Simulation summary

r2SCAN gives CoPt3Pd4 [C2/m] a mean bond length between the Pd site and its 12 nearest neighbours of 2.751 angstrom.